Simulation summary

## RhPd (I4₁/amd), uniaxial strain ∥ [001]: +3%
DFT (PBEsol) results
density of states N(E) averaged over approximately EF ± 0.2 eV: 1.755 states/eV per atom
mean Fermi speed: 3.049 10⁵ m/s
total energy per atom referenced to zero strain: 8.587 meV atom⁻¹
applied uniaxial stress (σ > 0 for tension): 6.545 GPa

## bct Sn (I4/mmm)
DFT-LDA results
density of states N(E) averaged over approximately EF ± 0.2 eV: 0.527 states/eV per atom
mean Fermi speed: 15.34 10⁵ m/s